Simulation summary

WC predicts that NbRh (space group #123) has an average DOS within approximately ±0.4 eV of the Fermi level of 0.855 states/eV per atom.

optB88-vdW gives V3Ni (space group Pm-3n) an average DOS within approximately ±0.4 eV of the Fermi level of 1.362 states/eV per atom.